{"compound": "VSbO4 (vanadium antimonate)", "space_group": "I4_1md, #109", "method": "r²SCAN", "magnitude of the V spin magnetic moment with spin-orbit coupling [μ_B]": 1.51, "total spin magnetization with SOC [μB per formula unit]": 2.00}
{"compound": "Mn2TaTe6", "space_group": "C2/m", "method": "r2SCAN+rVV10", "magnitude of the Mn spin magnetic moment with spin-orbit coupling [μ_B]": 3.80, "magnitude of the Ta spin magnetic moment with spin-orbit coupling [μ_B]": 0.29, "total spin magnetization with SOC [μB per formula unit]": 7.16}
{"compound": "NiRhIr2", "space_group": "I-4m2, #119", "method": "r²SCAN", "magnitude of the Ni spin magnetic moment with spin-orbit coupling [μ_B]": 0.66, "magnitude of the Rh spin magnetic moment with spin-orbit coupling [μ_B]": 0.18, "magnitude of the Ir spin magnetic moment with spin-orbit coupling [μ_B]": 0.16, "total spin magnetization with SOC [μB per formula unit]": 1.11}
{"compound": "Na3Pu3SbSe8", "space_group": "R-3m, #166", "method": "r2SCAN+rVV10", "magnitude of the Pu spin magnetic moment with spin-orbit coupling [μ_B]": 4.43, "total spin magnetization with SOC [μB per formula unit]": 13.56}